When a La-for-Zr substitution complexed with a vacancy on the O sublattice in ordered Hf0.5Zr0.5O2 (Pc) (polar orthorhombic phase, Hf and Zr in alternate (001) planes, charge 0, spin 1/2, on the O site with 1 Hf and 2 Zr at a mean 2.11 Å, about C1 symmetry, nucleus: Zr with 6 O at 2.02 to 2.24 Å, 3.58 Å from the atom with the most spin) is calculated with HSE06 hybrid DFT (remark: the isotropic part is numerically unsure by about 3 MHz; the isotropic part lacks core polarization), the ⁹¹Zr hyperfine interaction tensor eigenvalue closest to zero is -25.3 MHz, the A(⁹¹Zr) principal value (middle in magnitude) is -29.2 MHz and the ⁹¹Zr principal hyperfine coupling constant of largest magnitude is -61.4 MHz.